{"compound": "reaction Si2H6* + Br* -> SiH3SiH2* + HBr* on silicon-terminated TaSi2(10-12) precovered with 7.9 Br/nm²", "system": "1.53 nm² surface supercell", "method": "RPBE//rev-vdW-DF2", "remark": "the layer has a lower arrangement that the search missed; the barrier may be too high, as the path starts above the reactants' lowest state; the surface itself rearranges; the layer rearranges into a higher form than its reference, and a lower one may exist; may include a further rebuilding of the surface; the clean surface was searched harder than the layer; it binds differently on the clean surface", "transition-state energy relative to that on the clean surface, both referenced to the gas phase [eV]": 3.52}
{"compound": "reaction MoCp(CO)2(NO)* → Mo(cyclo[CCHCHCHCH])(CO)2(NO)* + H* on Mo(110) precovered with 9.1 CO per nm²", "system": "1.75 nm² surface supercell", "method": "r2SCAN+rVV10//rev-vdW-DF2", "remark": "the same calculation in rev-vdW-DF2 missed its lab check on clean surfaces' barriers; the barrier may be too high, as the path starts above the reactants' lowest state; the layer rearranges into a higher form than its reference, and a lower one may exist", "transition-state energy relative to that on the clean surface, both referenced to the gas phase [eV]": 1.81}
{"compound": "reaction RhCl(CO)2* → RhCl(CO)* + CO* on Si-terminated MnP-type RhSi(011) (axes b < a < c) precovered with 7.6 I per nm²", "system": "1.58 nm² surface supercell", "method": "rev-vdW-DF2", "remark": "this method missed its lab check on clean surfaces' barriers; the layer rearranges into a higher form than its reference, and a lower one may exist; it binds differently on the clean surface", "transition-state energy relative to that on the clean surface, both referenced to the gas phase [eV]": 2.79}
{"compound": "elementary step N2O* → NO* + N* on Ru(0001) precovered with 1.9 cyclopentadienyl groups per nm²", "system": "1.59 nm² surface supercell", "method": "rev-vdW-DF2", "remark": "this method missed its lab check on clean surfaces' barriers; the clean surface's value is doubtful; the clean surface's cell may differ in width", "transition-state energy relative to that on the clean surface, both referenced to the gas phase [eV]": -0.18}
{"compound": "surface reaction SiH3* → SiH2* + H* over IrSi(011), Si-terminated, axes b < a < c, with a preadsorbed Si density of 15.3 per nm²", "system": "1.57 nm² surface supercell", "method": "rev-vdW-DF2", "remark": "this method missed its lab check on clean surfaces' barriers; the layer is metastable; the clean surface's value is doubtful", "transition-state energy relative to that on the clean surface, both referenced to the gas phase [eV]": 0.86}
{"compound": "MoF5* + Si* → MoF4* + SiF* on Si-terminated tetragonal MoSi2(112) with a Si precoverage of 16.9 per nm²", "system": "1.24 nm² surface supercell", "method": "rev-vdW-DF2", "remark": "this method missed its lab check on clean surfaces' barriers; the layer has a lower arrangement that the search missed; the surface itself rearranges; the layer rearranges into a lower form than its reference; the clean surface was searched harder than the layer", "transition-state energy relative to that on the clean surface, both referenced to the gas phase [eV]": 0.96}
{"compound": "loss of CH2CHCH2 from adsorbed Ni(CH2CHCH2)2, giving Ni(CH2CHCH2)* and CH2CHCH2*, on Si-terminated NiSi2(111) already carrying 5.2 CH2CHCH2 per nm²", "system": "1.15 nm² surface supercell", "method": "rev-vdW-DF2", "remark": "this method missed its lab check on clean surfaces' barriers; the layer has a lower arrangement that the search missed; the layer rearranges into a higher form than its reference, and a lower one may exist; the search may have missed a lower arrangement of the layer; it binds differently on the clean surface", "transition-state energy relative to that on the clean surface, both referenced to the gas phase [eV]": 2.92}
{"compound": "RuCl2(CO)3* → RuCl2(CO)2* + CO* on Al-terminated RuAl(100) with 3.7 C2H5 nm⁻² preadsorbed", "system": "1.07 nm² surface supercell", "method": "RPBE//rev-vdW-DF2", "remark": "it binds differently on the clean surface", "transition-state energy relative to that on the clean surface, both referenced to the gas phase [eV]": 2.16}
{"compound": "Rh(CH2CHCH2)(CO)2* → Rh(CH2CHCH2)(CO)* + CO* on Rh(211) precovered with 7.5 O atoms/nm²", "system": "1.07 nm² surface supercell", "method": "RPBE//rev-vdW-DF2", "remark": "the layer rearranges into a higher form than its reference, and a lower one may exist; it binds differently on the clean surface", "transition-state energy relative to that on the clean surface, both referenced to the gas phase [eV]": 2.28}
{"compound": "reaction Al(C2H5)3* → Al(C2H5)2* + C2H5* on Al-terminated γ-TiAl(110) precovered with 6.6 I per nm²", "system": "1.37 nm² surface supercell", "method": "RPBE//rev-vdW-DF2", "remark": "the surface itself rearranges; may include a further rebuilding of the surface; only an estimate, as no saddle converged; it binds differently on the clean surface", "transition-state energy relative to that on the clean surface, both referenced to the gas phase [eV]": 2.34}
{"compound": "reaction Ni(tmeda)Cl2* → NiCl2* + tmeda* on Ni/Si-terminated NiSi(111) precovered with 2.6 Si per nm²", "system": "1.54 nm² cell, tmeda: tetramethylethylenediamine", "method": "rev-vdW-DF2", "remark": "this method missed its lab check on clean surfaces' barriers; the saddle has no imaginary mode on a rigid slab; the surface itself rearranges; the clean surface's value is doubtful; DFT didn't follow the whole path; further bonds break past the saddle; it binds differently on the clean surface", "transition-state energy relative to that on the clean surface, both referenced to the gas phase [eV]": 0.62}
{"compound": "reaction Ti(CH3)2Cp2* → Ti(CH3)Cp2* + CH3* on Si-terminated C54-TiSi2(111) precovered with 13.2 H per nm²", "system": "1.82 nm² surface supercell", "method": "rev-vdW-DF2", "remark": "this method missed its lab check on clean surfaces' barriers; the layer has a lower arrangement that the search missed; the surface itself rearranges; counts from the reactant's rearranged layer; the top may be too high, as its layer is in a higher form than the reactant's; the search may have missed a lower arrangement of the layer; may include a further rebuilding of the surface; only an estimate, as no saddle converged", "transition-state energy relative to that on the clean surface, both referenced to the gas phase [eV]": 0.74}
{"compound": "reaction Ir(MeCp)(chd)* → Ir(cyclo[C(CH2)CHCHCHCH])(chd)* + H* on Ir(211) precovered with 7.7 NH per nm²", "system": "1.82 nm² cell, chd: 1,3-cyclohexadiene", "method": "optB88-vdW//rev-vdW-DF2", "remark": "the same calculation in rev-vdW-DF2 missed its lab check on clean surfaces' barriers; it binds differently on the clean surface", "transition-state energy relative to that on the clean surface, both referenced to the gas phase [eV]": 2.45}
{"compound": "reaction Co(tmeda)Cl2* → Co(CH3N(CH3)CH2CHN(CH3)CH3)Cl2* + H* on Si-terminated CoSi2(111) precovered with 6.1 I per nm²", "system": "1.49 nm² cell, tmeda: tetramethylethylenediamine", "method": "RPBE//rev-vdW-DF2", "remark": "the barrier may be too high, as the path starts above the reactants' lowest state; the layer rearranges into a higher form than its reference, and a lower one may exist; the search may have missed a lower arrangement of the layer; the clean surface was searched harder than the layer; it binds differently on the clean surface; the clean surface's value is doubtful", "transition-state energy relative to that on the clean surface, both referenced to the gas phase [eV]": 3.81}
{"compound": "the reaction AlCl* → Al* + Cl* on Al/Rh-terminated RhAl(110) precovered with 5.9 Cl per nm²", "system": "1.01 nm² cell", "method": "r2SCAN+rVV10//rev-vdW-DF2", "remark": "the same calculation in rev-vdW-DF2 missed its lab check on clean surfaces' barriers; only an estimate, as no saddle converged", "transition-state energy relative to that on the clean surface, both referenced to the gas phase [eV]": 1.29}
{"compound": "reaction Ni(CH2CHCH2)2* → Ni(CH2CHCH2)* + CH2CHCH2* on Ni-terminated δ-Ni2Si(100) (axes b < a < c) precovered with 5.7 Cl per nm²", "system": "1.05 nm² surface supercell", "method": "rev-vdW-DF2", "remark": "this method missed its lab check on clean surfaces' barriers; the saddle has no imaginary mode on a rigid slab; close to its periodic image, so may depend on the cell's size; it binds differently on the clean surface", "transition-state energy relative to that on the clean surface, both referenced to the gas phase [eV]": 1.52}
{"compound": "surface reaction Al(CH3)2Cl(a) → Al(CH3)2(a) + Cl(a) on the Al termination of Al3Ti(110) in the presence of 17.1 preadsorbed Al atoms per nm²", "system": "1.4 nm² surface supercell", "method": "r2SCAN+rVV10//rev-vdW-DF2", "remark": "the same calculation in rev-vdW-DF2 missed its lab check on clean surfaces' barriers; the clean surface's value is doubtful", "transition-state energy relative to that on the clean surface, both referenced to the gas phase [eV]": 0.64}
{"compound": "the reaction Cu(hfac)(cod)* → Cu(CF3C(O)CC(CF3)O)(cod)* + H* on Al-terminated θ-CuAl2(001) precovered with 15.9 Al per nm²", "system": "1.83 nm² cell, cod: 1,5-cyclooctadiene, hfac: hexafluoroacetylacetonate", "method": "r2SCAN+rVV10//rev-vdW-DF2", "remark": "the same calculation in rev-vdW-DF2 missed its lab check on clean surfaces' barriers; the surface itself rearranges; the clean surface was searched harder than the layer; it binds differently on the clean surface", "transition-state energy relative to that on the clean surface, both referenced to the gas phase [eV]": 0.64}
{"compound": "the reaction Si2H6* → SiH3SiH2* + H* on Si-terminated Mo3Si(110) precovered with 8.9 Si per nm²", "system": "1.35 nm² cell", "method": "rev-vdW-DF2", "remark": "this method missed its lab check on clean surfaces' barriers; it binds differently on the clean surface", "transition-state energy relative to that on the clean surface, both referenced to the gas phase [eV]": 1.43}
{"compound": "decomposition of AlH(CH3)2* to AlH(CH3)* + CH3* on Cp-covered Al/Sc-terminated Al3Sc(111) at 3.0 Cp/nm²", "system": "2.03 nm² surface supercell", "method": "RPBE//rev-vdW-DF2", "remark": "the surface itself rearranges; may include a further rebuilding of the surface; the clean surface's cell may differ in width", "transition-state energy relative to that on the clean surface, both referenced to the gas phase [eV]": 1.12}
{"compound": "surface reaction Nb(CH3)3Cl2* → Nb(CH2)(CH3)2Cl2* + H* on silicon-terminated NbSi2(10-12) precovered with 6.5 CH3/nm²", "system": "1.53 nm² surface supercell", "method": "r2SCAN+rVV10//rev-vdW-DF2", "remark": "the same calculation in rev-vdW-DF2 missed its lab check on clean surfaces' barriers; the barrier may be far too high, as the path may not begin at the reactant's lowest pose; the saddle has no imaginary mode on a rigid slab; the surface itself rearranges; the layer rearranges into a higher form than its reference, and a lower one may exist; may include a further rebuilding of the surface; it binds differently on the clean surface", "transition-state energy relative to that on the clean surface, both referenced to the gas phase [eV]": 1.77}